Computed values

non-crystalline Ga-Zn oxide of metal composition Ga:Zn = 5:1, Ga atom (neighbours O at 1.85, 1.89, 1.91 and 1.93 Å; nearest metal Ga at 3.05 Å; 3.97 Å from the defect) at an O vacancy (charge +2; the missing O was bonded to 3 Ga; nearest metals Ga at 1.9 Å, Ga at 2.8 Å, Ga at 2.9 Å, Ga at 3.1 Å and Ga at 3.6 Å) / HSE06 ΔSCF on r²SCAN geometries (remark: not checked against measurements; a learned potential made the glass; includes a lasting rearrangement of the glass; without the cell's charged background, about 0.2 eV higher per unit of positive charge) / Ga 2p binding energy relative to the average for gallium in the defect-free film: 0.76 eV
pseudomorphic Al0.25Ga0.75N on GaN(0001), Ga atom (bonded to 3 N at 1.88 Å and 1 H at 1.93 Å; bonded to the added H; 1.7 Å into the GaN from the interface at the Ga face (0001) of GaN) at interstitial H (charge +1; 0.2 Å into the Al0.25Ga0.75N from the interface at the Ga face (0001) of GaN) in a stack / r²SCAN ΔSCF on HSE06 geometries (remark: atoms' shifts narrowly missed their lab check; one small model of the interface; the alloy is an ordered stand-in) / ΔBE (Ga 2p, same atom, with defect minus without): 1.12 eV
β-Ga2O3 [C2/m], carbon–lithium defect pair (C_O–Li_i), charge +1, on the O site with 3 Ga at 1.84 to 1.94 Å, atom: Ga with 3 O at 1.82 to 1.93 Å, 1 C at 1.93 Å and 1 Li at 2.47 Å, 1.9 Å from the defect / r²SCAN ΔSCF (remark: such values missed their lab check, which had only other elements) / Ga 2p core-level shift relative to the same site in the perfect crystal: -0.02 eV / Ga 2p XPS chemical shift vs. the mean of all gallium sites in the defect-free crystal: 0.02 eV / initial-state contribution to the Ga 2p core-level shift relative to the same site in the perfect crystal: 0.30 eV / final-state relaxation contribution to the Ga 2p BE shift from the perfect-lattice value at the same site: -0.32 eV
amorphous In-Ga-Zn oxide (In:Ga:Zn = 1:4:1), Ga atom (neighbours O at 1.86, 1.87 and 1.88 Å; H at 1.58 Å; nearest metal Ga at 3.03 Å; 1.58 Å from the defect) at an O vacancy holding one H (charge -1; as H on metal; the missing O was bonded to 1 In and 2 Ga; nearest metals Ga at 1.8 Å, Ga at 2.0 Å, In at 2.5 Å, Zn at 3.3 Å and Ga at 3.4 Å) / r²SCAN ΔSCF (remark: not checked against measurements; a learned potential made the glass; it may ionize in a larger cell; metals trap two of the electrons, and in HSE06 such forms are almost never as stable as charge +1; without the cell's charged background, about 0.2 eV higher per unit of positive charge) / Ga 2p binding energy relative to the average for gallium in the defect-free film: 0.14 eV
non-crystalline Ga-Zn oxide of metal composition Ga:Zn = 1:1, nearest metal to an H on metal at an O vacancy holding two H (charge +2) / HSE06 ΔSCF on r²SCAN geometries (remark: not checked against measurements; a learned potential made the glass; without the cell's charged background, about 0.2 eV higher per unit of positive charge; some sites include a lasting rearrangement of the glass) / avg. ΔBE(Ga 2p) (7 Ga sites, vs. mean Ga BE of the defect-free film): 0.44 eV / ΔEB(Ga 2p) relative to the Ga average in the defect-free film (minimum of 7 Ga sites): 0.06 eV / Ga 2p chemical shift with respect to the average Ga 2p binding energy in the defect-free film, highest of 7 sites where that atom is gallium: 0.70 eV
a-In–Ga–Zn–O with cation ratio In:Ga:Zn = 2:3:1, Ga atom (with a share of the trapped electrons; neighbours O at 1.88, 1.90 and 2.01 Å; nearest metal Ga at 2.64 Å; 1.57 Å from the defect) at an O vacancy (charge 0; the missing O was bonded to 1 In and 2 Ga; nearest metals Ga at 1.6 Å, Ga at 1.6 Å, In at 2.3 Å, Ga at 3.5 Å and Ga at 3.8 Å) / LAK ΔSCF on r²SCAN geometries (remark: not checked against measurements; a learned potential made the glass) / Ga 2p binding energy relative to the average for gallium in the defect-free film: 0.12 eV
GaN with SiO2 films on its polar faces, Ga atom (bonded to 3 N at 1.91 to 1.93 Å and 1 Cl at 2.46 Å; bonded to the added Cl; 0.8 Å into the GaN from the interface at the Ga face (0001) of GaN) at a Ga dangling bond (backed by three N) with added Cl (charge 0; 0.1 Å into the amorphous SiO2 from the interface at the Ga face (0001) of GaN) in a stack / r²SCAN ΔSCF on HSE06 geometries (remark: atoms' shifts narrowly missed their lab check; one small model of the interface) / ΔBE(Ga 2p) vs. the interior average of defect-free GaN: 0.64 eV
non-crystalline In-Ga oxide of metal composition In:Ga = 1:2, Ga atom (with a share of the trapped electrons; neighbours O at 1.84, 1.95 and 2.05 Å; nearest metal Ga at 2.63 Å; 1.49 Å from the defect) at an O vacancy (charge 0; the missing O was bonded to 3 Ga; nearest metals Ga at 1.5 Å, Ga at 1.5 Å, Ga at 2.4 Å, Ga at 3.0 Å and Ga at 3.0 Å) / LAK ΔSCF on r²SCAN geometries (remark: not checked against measurements; a learned potential made the glass) / Ga 2p binding energy relative to the average for gallium in the defect-free film: -0.13 eV
non-crystalline In-Ga oxide of metal composition In:Ga = 1:5, Ga atom (with a share of the trapped electrons; neighbours O at 1.91, 1.92 and 1.96 Å; nearest metal Ga at 2.48 Å; 1.51 Å from the defect) at an O vacancy (charge 0; the missing O was bonded to 3 Ga; nearest metals Ga at 1.5 Å, Ga at 1.5 Å, Ga at 3.4 Å, Ga at 3.7 Å and Ga at 3.7 Å) / LAK ΔSCF on r²SCAN geometries (remark: not checked against measurements; a learned potential made the glass; includes a lasting rearrangement of the glass) / Ga 2p binding energy relative to the average for gallium in the defect-free film: -0.47 eV
amorphous In-Ga oxide (In:Ga = 2:1), Ga atom (with a share of the trapped electrons; neighbours O at 1.86, 1.90, 2.04 and 2.17 Å; nearest metal In at 2.71 Å; 1.86 Å from the defect) at an O vacancy with one H 2.8 Å away (charge -1; as H on metal; the missing O was bonded to 2 In and 2 Ga; the metals nearest to the vacant site are In at 1.8 Å, Ga at 1.9 Å, In at 2.2 Å, Ga at 2.5 Å and Ga at 3.6 Å) / r²SCAN ΔSCF (remark: not checked against measurements; a learned potential made the glass; metals trap two of the electrons, and in HSE06 such forms are almost never as stable as charge +1; includes a lasting rearrangement of the glass; without the cell's charged background, about 0.2 eV higher per unit of positive charge) / Ga 2p binding energy relative to the average for gallium in the defect-free film: -0.43 eV
non-crystalline Ga-Zn oxide of metal composition Ga:Zn = 2:1, Ga atom (with a share of the trapped electrons; neighbours O at 1.85, 1.92 and 1.97 Å; nearest metal Ga at 2.37 Å; 1.68 Å from the defect) at an O vacancy (charge 0; the missing O was bonded to 3 Ga; nearest metals Ga at 1.6 Å, Ga at 1.7 Å, Zn at 3.4 Å, Zn at 3.4 Å and Ga at 3.5 Å) / HSE06 ΔSCF on r²SCAN geometries (remark: not checked against measurements; a learned potential made the glass; includes a lasting rearrangement of the glass) / Ga 2p binding energy relative to the average for gallium in the defect-free film: -0.24 eV
Al2O3 on InGaZnO4 (both amorphous), Ga atom (bonded to 3 O at 1.79 to 1.83 Å and 1 F at 1.93 Å; bonded to the added F; 0.6 Å into the amorphous InGaZnO4 from the interface) at an O vacancy with added 2 F (charge 0; 2.4 Å into the amorphous Al2O3 from the interface) in a stack / r²SCAN ΔSCF on HSE06 geometries (remark: atoms' shifts narrowly missed their lab check; one small model of the interface) / ΔBE (Ga 2p, same atom, with defect minus without): 0.46 eV
Al2O3 on GaN(0001), Ga atom (bonded to 1 O at 1.91 Å, 2 N at 1.92 to 1.93 Å and 1 F at 1.95 Å; bonded to the added F; 0.6 Å into the GaN from the interface at the Ga face (0001) of GaN) at an N vacancy with added F (charge 0; 0.4 Å into the GaN from the interface at the Ga face (0001) of GaN) in a stack / r²SCAN ΔSCF on HSE06 geometries (remark: atoms' shifts narrowly missed their lab check; one small model of the interface; the glass has partly ordered) / ΔBE(Ga 2p) vs. the interior average of defect-free GaN: 1.10 eV